DFT results

Q: What does HSE06 hybrid DFT give for AgMgGaTe3 in I-42d, no. 122?
A: The computed lowest direct bandgap is 1.67 eV and the computed E_g (with SOC) is 1.45 eV.

Q: What does r2SCAN meta-GGA give for TiPd7Pb2 in I4/mmm, no. 139?
A: The ρ is 11.66 g/cm^3, the energy relative to competing phases is 37 meV atom⁻¹, the crystal binding energy relative to isolated atoms is 4.31 eV/atom and the total DOS at the Fermi energy is 0.48 per eV per atom.

Q: What does r2SCAN meta-GGA give for the (11-20) surface of Ag3In2 in P-3m1?
A: The E_vac − E_F is 4.25 eV.

Task: estimate the RPBE result for the (110) surface of VOs in Pm-3m (remark: on (110), C next to V, H to Os and V).
Answer: dissociative adsorption barrier of gas-phase CH4 (RPBE) 0.80 eV, transition-state energy E_TS for dissociative adsorption of CH4 with the RPBE functional 0.80 eV and RPBE dissociative adsorption energy of CH4 (adjacent fragments) 0.18 eV